Q: What does WC give for SiN$_2$ [No. 205] (+2.4% biaxial strain in the (001) plane)?
A: The calculated smallest direct gap is 5.392 eV.